Calculated properties

sinoite (Si$_2$N$_2$O), Ni at the Si position (Ni$_{\mathrm{Si}}$), charge -1, spin 3/2, about C1 symmetry, nucleus: Ni with 1 O at 1.78 Å and 3 N at 1.87 to 1.88 Å, part of the defect and with the most spin; r²SCAN on HSE06 geometries (remark: transition-metal guests' couplings missed their lab check; much of the isotropic part may be the PAW potential's error; the orbital term is left out, and may be large); Fermi contact term for ⁶¹Ni: 52.7 MHz
perovskite SrZrO3 with 2 Na for Sr and 1 O vacancy in 8 formula units, lowest arrangement found, stress-free, space group Pm, pseudocubic axes a ≤ b ≤ c; r²SCAN+rVV10 (remark: this method missed its lab check; the cell is polar, so this may be a frozen ferroelectric's response; its force constants are noisier than usual); soft TO mode frequency for E ∥ a: 83 cm^-1; soft-mode frequency along the b axis: 219 cm^-1; soft-mode frequency ω$_s$ in the c direction: 104 cm^-1; a-axis soft-mode contribution normalized to the a-axis ionic dielectric constant: 0.12; ratio of the soft-mode dielectric strength to the ionic permittivity along b: 0.14; proportion of the ionic dielectric response along c arising from the soft phonon: 0.11
Ga$_3$AlP$_4$ (P$\bar{4}$3m), Be at the Al position (Be$_{\mathrm{Al}}$), alloy with ordered site occupancies; HSE06 + a hydrogenic model with r²SCAN's band mass (remark: not checked against measurements); ε(0/-1) − E$_v$: 0.08 eV; E$_c$ − ε(0/-1): 2.21 eV
monoclinic Ga$_2$O$_3$, Bi at the Ga position (Bi$_{\mathrm{Ga}}$), Ga site in a shell of 6 O, mean radius 2.00 Å, charge states +1 and 0 with net moments of 1 μB and 0 μB respectively; HSE06 hybrid DFT; ΔQ in the one-dimensional configuration coordinate diagram (+1/0): 1.85 amu^½ Å; max. atomic displacement, +1/0: 0.13 Å
amorphous multicomponent oxide with In, Ga and Zn cations in a mole ratio of 10:1:1, O atom (bonded to 4 In; 3.62 Å from the defect) at interstitial H (charge -1; as a hydroxyl; nearest metals Ga at 2.7 Å, Zn at 2.7 Å, In at 2.8 Å, In at 3.0 Å and In at 3.2 Å); r2SCAN meta-GGA (remark: such values missed their lab check; a learned potential made the glass; it may ionize in a larger cell; metals trap two of the electrons, and in HSE06 such forms are almost never as stable as charge +1; includes a lasting rearrangement of the glass); ¹⁷O quadrupole coupling constant (C_Q): 2.34 MHz; EFG asymmetry parameter η: 0.43
amorphous multicomponent oxide with In, Ga and Zn cations in a mole ratio of 3:2:1, In atom (bonded to 5 O at 2.07 to 2.19 Å) (the lower in coupling of 2 such), quenched structure 6, no defects; HSE06 on r²SCAN geometries (remark: such values missed their lab check, which had only other elements; a learned potential made the glass); ¹¹⁵In quadrupolar coupling constant C_Q: -94 MHz
gaseous Si(OMe)3(dmae), name: (2-dimethylaminoethoxy)trimethoxysilane; B2GP-PLYP-D3(BJ)//ωB97X-D3(BJ) (remark: not checked against measurements); vertical ionization potential: 8.15 eV; adiabatic ionisation energy: 7.23 eV
Ni(CH3CH(CH3)NCHCHNC(CH3)CH3) adsorbed on Ni/Si-terminated NiSi(010) (axes b < a < c); rev-vdW-DF2; longest C-N bond length in the adsorbate: 1.50 Å; r(Ni–N) within the adsorbate: 2.02 Å
thermal ALD of HfN on Hf/N-terminated HfN(100) from HfCpCl3, then NH3, doses: 10 Pa for 2 s then 100 Pa for 10 s, with 5 s purges; a mean-field microkinetic model on rev-vdW-DF2 (worse than guessing on published processes) (remark: this model missed its lab check; the model lacks some of a nitride's states, so a lack of growth may be false; growth from the precursor alone may be false; the model has no sink for the precursor's carbon, so any that stays limits growth; saturation is unsure, as dense layers rebuild the surface; no growth of HfN; that may be false, as this functional puts deposition too far uphill); net Hf loading per cycle at T = 100 °C: 0.00 atoms/nm²; net N loading per cycle at T = 100 °C: 0.00 atoms/nm²; net Hf loading per cycle at T = 200 °C: 0.00 atoms/nm²; net N loading per cycle at T = 200 °C: 0.00 atoms/nm²
SiC (P6$_3$mc), 6H structure, tensile strain applied along [2$\bar{1}$$\bar{1}$0], other strain components free to relax; r2SCAN meta-GGA; ε$_{trans}$ along [0001] at ε$_{axial}$ = +15%: -1.3 %; ε$_{trans}$ along [0001] at ε$_{axial}$ = +17.5%: -1.5 %; ε$_{trans}$ along [0001] at ε$_{axial}$ = +20%: -1.8 %; ε$_{trans}$ along [0001] at ε$_{axial}$ = +22.5%: -2.1 %; ε$_{trans}$ along [0001] at ε$_{axial}$ = +25%: -2.5 %; ε$_{trans}$ along [0001] at ε$_{axial}$ = +27.5%: -2.9 %
amorphous multicomponent oxide with In, Ga and Zn cations in a mole ratio of 4:1:1, O atom (bonded to 4 In at 2.05 to 2.39 Å), quenched structure 7, no defects; HSE06 on r²SCAN geometries (remark: such values missed their lab check; a learned potential made the glass); ¹⁷O quadrupole coupling constant (C_Q): 2.11 MHz
amorphous Ga-Zn-O with Ga:Zn = 1:5, Zn atom (bonded to 4 O; 3.76 Å from the defect) at an O vacancy with one H 2.6 Å away (charge -1; as H on metal; the missing O was bonded to 1 Ga and 2 Zn; the metals nearest to the vacant site are Zn at 1.4 Å, Zn at 1.5 Å, Zn at 1.8 Å, Ga at 2.5 Å and Zn at 2.9 Å); r2SCAN meta-GGA (remark: such values missed their lab check; a learned potential made the glass; it may ionize in a larger cell; metals trap two of the electrons, and in HSE06 such forms are almost never as stable as charge +1); ⁶⁷Zn NMR quadrupolar coupling parameter C_Q: 13.1 MHz; EFG asymmetry parameter η: 0.35